Simulation summary

According to DFT (r2SCAN), LaPd2InGa2 (P-3m1, no. 164) has a Vzz at the La nucleus of -0.32 ×10²¹ V/m², an asymmetry parameter of the electric field gradient at La of 0.00, a La NQCC (absolute value) of 1.60 MHz, a highest La NQR frequency of 0.343 MHz, a Vzz at the Pd nucleus of 0.61 ×10²¹ V/m² and an asymmetry parameter of the electric field gradient at Pd of 0.00.
At the DFT (r2SCAN) level, hexalithium uranate (Li6UO6) (R-3m, no. 166) shows a Vzz at the Li nucleus of 0.144 ×10²¹ V/m², an asymmetry parameter of the electric field gradient at Li of 0.05, a Li NQCC (absolute value) of 0.139 MHz, a highest Li NQR frequency of 0.070 MHz, a Vzz at the U nucleus of 51.3 ×10²¹ V/m² and an asymmetry parameter of the electric field gradient at U of 0.00.
At the DFT (r2SCAN) level, ε-NbN (P63/mmc) shows a Vzz at the Nb nucleus of 1.75 ×10²¹ V/m², an asymmetry parameter of the electric field gradient at Nb of 0.00, a Nb NQCC (absolute value) of 13.6 MHz and a highest Nb NQR frequency of 2.26 MHz.
According to r2SCAN+rVV10, Ca2SiSe4 (Pnma, no. 62) has a Vzz at the Si nucleus of -0.44 ×10²¹ V/m² and an asymmetry parameter of the electric field gradient at Si of 0.03.
According to r2SCAN+U, AuCr(SO4)2 (C2/m, no. 12) has a Vzz at the Cr nucleus of 1.15 ×10²¹ V/m², an asymmetry parameter of the electric field gradient at Cr of 0.34, a Cr NQCC (absolute value) of 4.15 MHz, a highest Cr NQR frequency of 2.12 MHz, a Vzz at the S nucleus of 1.77 ×10²¹ V/m² and an asymmetry parameter of the electric field gradient at S of 0.71.
At the DFT (r2SCAN) level, VMo7 (R-3m) shows a Vzz at the V nucleus of 0.09 ×10²¹ V/m², an asymmetry parameter of the electric field gradient at V of 0.00, a V NQCC (absolute value) of 0.118 MHz and a highest V NQR frequency of 0.025 MHz.
According to DFT (r2SCAN), Zr6PdP2 (P-62m, no. 189) has a Vzz at the P nucleus of 0.27 ×10²¹ V/m² and an asymmetry parameter of the electric field gradient at P of 0.00.
According to r2SCAN+rVV10, SnGe3Se4 (Pmn21, no. 31) has a Vzz at the Sn nucleus of -14.8 ×10²¹ V/m² and an asymmetry parameter of the electric field gradient at Sn of 0.46.
According to DFT (r2SCAN), YAl2N3 (Cmc21, no. 36) has a Vzz at the Y nucleus of 4.94 ×10²¹ V/m², an asymmetry parameter of the electric field gradient at Y of 0.67, a Vzz at the Al nucleus of 0.79 ×10²¹ V/m², an asymmetry parameter of the electric field gradient at Al of 0.82, an Al NQCC (absolute value) of 2.79 MHz and a highest Al NQR frequency of 0.761 MHz.
At the DFT (r2SCAN) level, Mg2MoIr5B2 (P4/mbm, no. 127) shows a Vzz at the Mg nucleus of 0.27 ×10²¹ V/m², an asymmetry parameter of the electric field gradient at Mg of 0.73, a Mg NQCC (absolute value) of 1.30 MHz, a highest Mg NQR frequency of 0.359 MHz, a Vzz at the Mo nucleus of -9.31 ×10²¹ V/m² and an asymmetry parameter of the electric field gradient at Mo of 0.00.
At the DFT (r2SCAN) level, Y2RhAuC (P4/mmm, no. 123) shows a Vzz at the Y nucleus of -14.1 ×10²¹ V/m², an asymmetry parameter of the electric field gradient at Y of 0.35, a Vzz at the Rh nucleus of -22.0 ×10²¹ V/m², an asymmetry parameter of the electric field gradient at Rh of 0.00, a Vzz at the C nucleus of -2.92 ×10²¹ V/m² and an asymmetry parameter of the electric field gradient at C of 0.00.
According to r2SCAN+rVV10, Ga2AlTe3 (C2/m) has a Vzz at the Al nucleus of -3.43 ×10²¹ V/m², an asymmetry parameter of the electric field gradient at Al of 0.07, an Al NQCC (absolute value) of 12.2 MHz and a highest Al NQR frequency of 3.64 MHz.
At the DFT (r2SCAN) level, Gd(CN2)Cl (P21/m) shows a Vzz at the Gd nucleus of -14.1 ×10²¹ V/m², an asymmetry parameter of the electric field gradient at Gd of 0.30, a Gd NQCC (absolute value) of 434 MHz, a highest Gd NQR frequency of 220 MHz, a Vzz at the C nucleus of -4.14 ×10²¹ V/m² and an asymmetry parameter of the electric field gradient at C of 0.26.
At the DFT (r2SCAN) level, LiCo6P4 (P-6m2, no. 187) shows a Vzz at the Li nucleus of -0.03 ×10²¹ V/m².
According to r2SCAN+rVV10, NaTl2AsCl6 (R-3, no. 148) has a Vzz at the Na nucleus of 0.24 ×10²¹ V/m², an asymmetry parameter of the electric field gradient at Na of 0.00, a Na NQCC (absolute value) of 0.606 MHz, a highest Na NQR frequency of 0.303 MHz, a Vzz at the Tl nucleus of 4.42 ×10²¹ V/m² and an asymmetry parameter of the electric field gradient at Tl of 0.00.
According to r2SCAN+rVV10, RbYHgI6 (P312, no. 149) has a Vzz at the I nucleus of -21.9 ×10²¹ V/m², an asymmetry parameter of the electric field gradient at I of 0.83, an I NQCC (absolute value) of 364 MHz and a highest I NQR frequency of 99.0 MHz.